Calculated properties

compound, symmetry, system, functional, remark, result
Si(100)-2×1 fully terminated by H–Si–Si–H dimers, -, "reaction Si-H* + SiH3(NSi2H6) → Si-NSi2H6* + SiH4 (ligand's swap with surface hydrogen), in-plane supercell area of 1.18 nm²", r2SCAN+rVV10, the saddle covers only part of the step; so low a frequency is only rough, lower limit for the imaginary reaction-coordinate frequency of the activated complex 46 cm-1
an isolated pair of neutral Zr and Pd atoms, -, "lowest electronic state found, relative to the separate atoms", scalar-relativistic CCSD(T), not checked against measurements, two-body interaction energy at 0.4 Å separation 5230.3 eV; two-body interaction energy at 0.45 Å separation 3677.1 eV; two-body interaction energy at 0.5 Å separation 2668.2 eV; two-body interaction energy at 0.6 Å separation 1518.2 eV; two-body interaction energy at 0.7 Å separation 906.1 eV; two-body interaction energy at 0.8 Å separation 537.0 eV
gaseous Ta(SiH3)F4, -, name: tetrafluoro(silyl)tantalum, ωB97X-D3(BJ), -, widest F–Ta–Si angle 114 degrees
InGaZnO4 in a low-density amorphous state at 4.75 g/cm³, -, "In atom (with a share of the trapped electrons; neighbours O at 2.21, 2.21, 2.24 and 2.29 Å; nearest metal In at 3.14 Å; 1.76 Å from the defect) at an O vacancy (charge 0; the missing O was bonded to 3 In; nearest metals In at 1.8 Å, In at 1.9 Å, In at 2.3 Å, Ga at 3.2 Å and Zn at 3.6 Å)", LAK on r2SCAN geometries, "such values missed their lab check, which had only other elements; a learned potential made the glass", C_Q (e²qQ/h) of ¹¹⁵In -119 MHz; EFG asymmetry parameter η 0.28
amorphous InGaZnO_x (In/Ga/Zn molar ratio 3/1/1), -, metal with a share of the trapped electrons at an O vacancy holding one H (charge -1; with two electrons trapped on metals), LAK on r2SCAN geometries, "such values missed their lab check, which had only other elements; a learned potential made the glass; most sites may ionize in a larger cell; some sites include a lasting rearrangement of the glass; most sites are probably less stable than at charge +1", "average absolute ¹¹⁵In quadrupole coupling constant C_Q over 10 sites occupied by In 256 MHz; unsigned quadrupolar coupling C_Q of the ¹¹⁵In nucleus, lowest value among 10 sites where the species is In 181 MHz; unsigned quadrupolar coupling C_Q of the ¹¹⁵In nucleus, greatest value among 10 sites where the species is In 329 MHz; SD (1σ) of abs(C_Q) for ¹¹⁵In over 10 In sites 46 MHz"
gaseous [V(CF3)4]2, -, -, PBE0-D3(BJ), a ground state's spin is unsure, triplet → BS singlet spin-state energy ΔE 0.0 kJ mol⁻¹
monoclinic zirconium(IV) oxide, "P21/c, monoclinic", "Cu substituting for Zr (CuZr), charge +1, spin 1, about C1 symmetry, nucleus: O with 2 Zr at 2.07 to 2.10 Å and 1 O at 2.30 Å, 2.72 Å from the atom with the most spin", PBEsol on HSE06 geometries, "a lower, rearranged state exists", isotropic part of the ¹⁷O hyperfine tensor -13.2 MHz; A_dip(¹⁷O) (A∥ = A_iso + 2A_dip) -44.3 MHz; ¹⁷O nuclear quadrupole coupling e²Qq/h -8.75 MHz; integrated spin magnetization in the atom's Voronoi volume 0.632 electrons
rutile TiO2 with 1 La for Ti and 1 Ta for Ti in 8 formula units, -, "lowest arrangement found, stress-free, space group P1", r2SCAN+rVV10, not checked against measurements; the rutile cell is partly reconstructed, theoretical band-gap energy 2.9 eV